Crystal, Space group, Theory, K_0 [GPa]
Ag₅Cu₃, R3m, DFT-PBEsol, 131